| formula | case | method | W–Br distance (bond broken in the reaction) [angstrom] | Mayer bond order of the reaction's scissile W–Br bond | Al–Cl distance (bond broken in the reaction) [angstrom] | Mayer bond order of the reaction's scissile Al–Cl bond | tungsten–chlorine distance for the bond that the reaction forms [angstrom] | Mayer bond index of the W-Cl bond that the reaction creates |
|---|---|---|---|---|---|---|---|---|
| an intermediate of the gas-phase ligand exchange WBr5 + Al(CH3)2Cl → WBr4Cl + Al(CH3)2Br | doublet, with both the old and the new bonds | ωB97X-D3(BJ) | 2.64 | 0.60 | 2.30 | 0.61 | 2.51 | 0.57 |